Computed values

| formula | symmetry | theory | B0 [GPa] |
|---|---|---|---|
| Cu2HfTiZr2 | P4mm | DFT (r2SCAN) | 121 |